Calculations on monoclinic ordered ZrMo$_{0.5}$W$_{0.5}$O$_{5}$ in Cm with DFT (PBEsol) (remark: doubtful: the cell and its end members may not have kept one structure) yield an energy of mixing ΔE$_{mix}$ (reference states: ZrMoO$_{5}$ and ZrWO$_{5}$, both in space group Pm) of 1.071 meV/atom.

With DFT (r2SCAN), we obtain for As on the C site (As$_\text{C}$) (next to 1 Si) in trigonal HfSiC$_{2}$ in P3m1 (1 in 16) a computed largest eigenvalue gap in the neighborhood of the Fermi level of 0.489 eV and a computed HOMO-LUMO gap of 0.069 eV.

With DFT (r2SCAN), we obtain for As on the Se site (As$_\text{Se}$) (next to 1 Mo and 2 W) in a sheet of ordered W$_{0.5}$Mo$_{0.5}$SSe (1 in 12) a cell length a of 3.257 Å, a unit-cell edge length b of 5.642 Å, a thickness excluding van der Waals radii of 3.254 Å, an average of the 3 shortest interatomic distances from the doping site of 2.551 Å and a relative change in area per atom of 0.480 %.

Calculations on a (001)-oriented surface of tetragonal Fe$_{2}$As in P4/nmm (11.5 Å film) with DFT (PBEsol) yield a γ$_{surf}$ of 1.06 J/m².

With DFT (PBEsol), we obtain for Cd on the Li site (Cd$_\text{Li}$) in orthorhombic ordered Na$_{0.5}$Li$_{0.5}$AgCl$_{2}$ in Pmm2 (1 in 4) a cell length a of 3.906 Å, a unit-cell edge length b of 5.446 Å, a unit cell dimension c of 7.679 Å, an average of the 6 shortest interatomic distances from the doping site of 2.854 Å and a relative change in mean atomic volume of 2.783 %.

Calculations on a nanosheet of Sn$_{2}$GeSSe$_{5}$ with PBE+D3 (remark: doubtful) yield a CBM depth below vacuum of 5.45 eV.

Calculations on a (11$\bar{2}$0)-oriented surface of rhombohedral TlYS$_{2}$ in R$\bar{3}$m (7.9 Å film) with WC (remark: doubtful: it includes the strain energy of another functional's geometry) yield a γ$_{surf}$ of 0.67 J/m².

Calculations on a (110) film of CoHf (about 9 Å thick, with Al for the outermost Hf) with DFT (PBEsol) yield a workfunction of 4.64 eV.

With DFT (r2SCAN), we obtain for Ta on the vanadium site (Ta$_\text{V}$) in hexagonal Ca$_{3}$VCAs$_{2}$ in P$\bar{6}$m2 (1 in 4) a D(E) averaged from about 0.4 eV below to about 0.4 eV above E$_{F}$ of 0.529 states/eV per atom, a degree of spin polarisation around E$_{F}$ of 26.64 %, a total spin moment per cell of 8.659 Bohr magnetons and a maximum local spin moment of 2.122 Bohr magnetons.

Calculations on a (100)-oriented surface of tetragonal TiSnO$_{4}$ in I$\bar{4}$m2 (5.7 Å film) with DFT (LDA) yield a mean distance to the closest neighbouring atom of 1.903 Å, a film thickness (nucleus to nucleus) of 5.050 Å and a minimum atomic pair distance r$_{min}$ of 1.759 Å.

With DFT (PBE), we obtain for a neutral N monovacancy (V$_\text{N}$) (site 2 of 2) in beta-Ge$_{3}$N$_{4}$ (28-atom cell) (remark: doubtful) a total spin moment per cell of 0.406 Bohr magnetons and a maximum local spin moment of 0.050 Bohr magnetons.

With DFT (PBE), we obtain for a (11$\bar{2}$0)-oriented surface of hexagonal CoFe in P$\bar{6}$m2 (7.5 Å film) a workfunction of 4.09 eV.

Calculations on As on the Se site (As$_\text{Se}$) in trigonal WTaS$_{3}$Se in P3m1 (1 in 4) with PBE+D3(BJ) yield a substitution energy E$_{sub}$ of 1.62 eV.

Calculations on SbAsNb2O8 in Pm, No. 6 with MACE-MPA-0+D3(BJ) (machine-learned potential) yield an enthalpy of formation of -2.08 eV atom⁻¹.

Calculations on Al substituting for Zn (site 2 of 5) in ZnS in Cm (1 in 15) with DFT (PBEsol) yield a cell length a of 6.599 Å, a unit-cell edge length b of 3.807 Å, a unit cell dimension c of 15.68 Å, an average of the 4 shortest interatomic distances from the doping site of 2.288 Å and a relative change in mean atomic volume of 1.123 %.

Calculations on a neutral Al monovacancy (V$_\text{Al}$) (site 3 of 4) in trigonal GaAl$_{2}$Sb$_{3}$ in P3m1 (36-atom cell) with DFT (r2SCAN) yield an average outward displacement of the defect's nearest neighbors of -0.266 Å and a displacement d$_{max}$ of the most displaced host atom of 0.278 Å.